We ran r2SCAN on HSE06 geometries on B on Si's site next to Hf on Si's site in α-quartz SiO2 (space group P3221) (charge 0, spin 1/2, about C1 symmetry, nucleus: O with 1 B at 1.48 Å and 1 Hf at 2.03 Å, with the most spin) (remark: in a test radical the isotropic part was over 25% off the all-electron value) and found that its Fermi contact hyperfine coupling a_iso of ¹⁷O is -83.3 MHz and its anisotropic part b of the ¹⁷O hyperfine interaction (A∥ = a_iso + 2b) is -86.4 MHz. We ran r2SCAN+rVV10 on the etch step (*Ge)3GeCl + Cl(g) → (*Ge)2GeCl2 + *Ge• (Cl• breaking the Ge-Ge back bond) on Ge(111):H with one H per top Ge (periodic surface cell, 1.25 nm² in area) (remark: not checked against measurements; its electronic state is in doubt; without the halogen atom's spin-orbit coupling) and found that its ΔE_rxn (separated reactants → product, most favourable site found) is -1.23 eV. When Hf_Si–C_Si in beta-Si3N4 (space group P63/m) (overall spin moment 0 μB when the defect charge is 0, 1 μB when it is -1) is calculated with DFT (r2SCAN) (remark: this method missed its lab check), the ε(0/-1) − E_v is 2.82 eV and the E_c − ε(0/-1) is 2.16 eV. When Fe on Ga's site next to Li on Ga's site in β-Ga2O3 (space group C2/m) (charge -2, spin 5/2, on the Ga site with 6 O at a mean 2.00 Å and the Ga site with 6 O at a mean 2.00 Å, about C1 symmetry, nucleus: O with 3 Ga at 1.85 to 2.11 Å and 1 Fe at 2.08 Å, 2.08 Å from the atom with the most spin) is calculated with hybrid DFT (HSE06), the ¹⁷O principal hyperfine coupling constant (smallest in magnitude) is -6.84 MHz, the ¹⁷O A-tensor eigenvalue of intermediate magnitude is -7.12 MHz, the ¹⁷O HFC principal value A_ii (greatest in magnitude) is -15.7 MHz and the core-polarization contribution to the ¹⁷O isotropic hyperfine coupling constant is 2.07 MHz.